Calculated properties

Q: What does DFT-r2SCAN give for an In atom (bonded to 5 O; 3.66 Å from the defect) at interstitial H (charge -1; as a hydroxyl; nearest metals Ga at 2.3 Å, In at 2.6 Å, In at 2.7 Å, Ga at 2.7 Å and Ga at 2.7 Å) in amorphous ternary oxide containing indium and gallium in a mole ratio of 1 to 1 (remark: such values missed their lab check, which had only other elements; a learned potential made the glass; metals trap two of the electrons, and in HSE06 such forms are almost never as stable as charge +1; includes a lasting rearrangement of the glass; the sign means little, as η is near 1)?
A: The ¹¹⁵In C_Q is -219 MHz and the quadrupolar asymmetry parameter ηQ is 0.91.

Task: estimate the optB88-vdW//rev-vdW-DF2 result for *NH₃ → *NH₂ + *H on CH₂CHCH₂*-precovered Ir(111), 2.9 CH₂CHCH₂* nm⁻² (surface cell area 1.03 nm²) (remark: the same calculation in rev-vdW-DF2 missed its lab check on clean surfaces' barriers).
Answer: ETS − EIS, with the adsorbed reactant as initial state 1.11 eV, reverse barrier referenced to the products adsorbed separately 1.10 eV, apparent activation energy relative to the gas-phase reactant 0.41 eV and change in apparent activation energy relative to the clean surface, both measured from the gas phase 0.35 eV